Computed values

DFT-r2SCAN run on orthorhombic Al₄PtSr [Cmcm] finished: L* value = 81, a* (CIELAB colour) = 4, CIE b* = 1, colour coordinate C* (CIELAB) = 4
DFT-r2SCAN run on rhombohedral Na₃O₈Sc₃Sn [R3̄m] finished: ΔE_f = -2.8 eV atom⁻¹
r2SCAN+rVV10 run on triclinic Cl₅O₄Re₂ [P1̄] finished: energy above the ground-state hull = 4 meV/atom, E_coh = 4.34 eV atom⁻¹, mass density = 4.38 g/cm³, ΔE_f with SOC = -1.240 eV atom⁻¹
DFT-r2SCAN run on tetragonal InIr₄Sc₅ [P4/mmm] finished: electronic density of states N(E_F) with SO coupling = 0.23 per eV per atom